Q: What does DFT-r2SCAN give for the (210) facet of niobium platinum silicide NbPtSi (Pnma) (remark: on (210), O next to Nb, H to Pt)?
A: The H2O dissociation barrier relative to the adsorbed molecule at the r2SCAN level is 0.50 eV, the r2SCAN dissociative adsorption energy of H2O (adjacent fragments) is -1.62 eV and the r2SCAN TS energy for H2O dissociation relative to the gas-phase molecule and clean surface is -0.571 eV.

Task: estimate the r2SCAN+U result for the (02-3) facet of neodymium yttrium chromium oxide Nd8YCr7O24 (P-1).
Answer: E_surf 1.44 J m-2

Q: What does r2SCAN+rVV10 give for intermetallic SrPt4Bi12 (Im-3)?
A: The crystal density is 11.45 g/cm³, the cohesive energy E_c is 3.63 eV per atom and the DOS at the Fermi level is 0.51 per eV per atom.

Task: estimate the DFT-r2SCAN result for MnNi3Ga (C2/m) (elements: metals).
Answer: minimum swap energy ΔE_swap over pairs of unlike atoms 0.02 eV